When cubic PtBe5 (F-43m) is calculated with HSE06, the calculated smallest direct band-gap energy Eg,dir is 1.07 eV, the calculated band gap including spin-orbit coupling is 0.32 eV and the calculated direct band gap with SOC is 0.97 eV.

We ran HSE06 on tetragonal Rb2ThI5Cl (I4mm) and found that its calculated smallest direct band-gap energy Eg,dir is 3.71 eV, its calculated band gap including spin-orbit coupling is 3.46 eV and its calculated direct band gap with SOC is 3.46 eV.

We ran HSE06 on LaWO4Br (C2/m) and found that its calculated smallest direct band-gap energy Eg,dir is 4.06 eV, its calculated band gap including spin-orbit coupling is 3.70 eV and its calculated direct band gap with SOC is 4.00 eV.

We ran HSE06 on tetragonal LiBiNiF6 (P4_2nm) and found that its calculated smallest direct band-gap energy Eg,dir is 5.83 eV and its calculated band gap including spin-orbit coupling is 5.24 eV.

We ran HSE06 on PdCrSbO6 (P42nm) and found that its calculated smallest direct band-gap energy Eg,dir is 2.16 eV and its calculated band gap including spin-orbit coupling is 2.14 eV.

We ran HSE06 on triclinic C30H30ClNO6S (P1) and found that its calculated smallest direct band-gap energy Eg,dir is 3.67 eV and its calculated band gap including spin-orbit coupling is 3.66 eV.

We ran HSE06 on orthorhombic KCu2NbSe4 (Ama2) and found that its calculated smallest direct band-gap energy Eg,dir is 2.24 eV and its calculated band gap including spin-orbit coupling is 2.21 eV.

We ran HSE06 on Hg2IrBr8 (C2/m) and found that its calculated smallest direct band-gap energy Eg,dir is 0.93 eV.

When triclinic CH4O7P2Pu (P-1) is calculated with HSE06, the calculated smallest direct band-gap energy Eg,dir is 3.28 eV.

When monoclinic Gd2WO6 (P2/c) is calculated with HSE06, the calculated smallest direct band-gap energy Eg,dir is 4.78 eV and the calculated band gap including spin-orbit coupling is 4.68 eV.

When Tl3MnCl5 (I4/mcm) is calculated with HSE06, the calculated smallest direct band-gap energy Eg,dir is 3.92 eV and the calculated band gap including spin-orbit coupling is 3.66 eV.

We ran HSE06 on trigonal LiPbCeBr6 (P-31c) and found that its calculated smallest direct band-gap energy Eg,dir is 4.39 eV.

When monoclinic OsSe2Br12 (C2/m) is calculated with r2SCAN+rVV10, the calculated smallest direct band-gap energy Eg,dir is 0.49 eV and the calculated band gap including spin-orbit coupling is 0.44 eV.

When tetragonal Cs3Re2NCl10 (I4/mmm) is calculated with HSE06, the calculated smallest direct band-gap energy Eg,dir is 2.18 eV.

We ran r2SCAN+rVV10 on monoclinic K2BiScTe4 (P2/m) and found that its calculated smallest direct band-gap energy Eg,dir is 1.87 eV and its calculated band gap including spin-orbit coupling is 1.17 eV.

When rhombohedral YInSe3 (R3m) is calculated with HSE06, the calculated smallest direct band-gap energy Eg,dir is 1.46 eV, the calculated band gap including spin-orbit coupling is 1.31 eV and the calculated direct band gap with SOC is 1.31 eV.

We ran HSE06 on monoclinic Sn3Se2S2 (C2/m) and found that its calculated smallest direct band-gap energy Eg,dir is 0.71 eV, its calculated band gap including spin-orbit coupling is 0.69 eV and its calculated direct band gap with SOC is 0.71 eV.

When tetragonal NaAg2Br3 (I4/mmm) is calculated with HSE06, the calculated smallest direct band-gap energy Eg,dir is 4.08 eV and the calculated band gap including spin-orbit coupling is 2.42 eV.

When tetragonal Zn2AsI (I-42d) is calculated with r2SCAN+rVV10, the calculated smallest direct band-gap energy Eg,dir is 1.83 eV and the calculated band gap including spin-orbit coupling is 1.65 eV.

When monoclinic PrNb3O9 (P2_1/c) is calculated with HSE06 (remark: 4f levels left out), the calculated smallest direct band-gap energy Eg,dir is 4.52 eV.

We ran HSE06 on Pu2HCl8 (P-1) and found that its calculated smallest direct band-gap energy Eg,dir is 0.34 eV.

We ran HSE06 on monoclinic NbAsO4 (P2_1) and found that its calculated smallest direct band-gap energy Eg,dir is 4.10 eV and its calculated band gap including spin-orbit coupling is 3.98 eV.

When BaAg2RuF8 (P2/m) is calculated with r2SCAN, the calculated smallest direct band-gap energy Eg,dir is 0.76 eV.

We ran HSE06 on Ba2Y2O5 (C2/m) and found that its calculated smallest direct band-gap energy Eg,dir is 4.52 eV and its calculated band gap including spin-orbit coupling is 4.35 eV.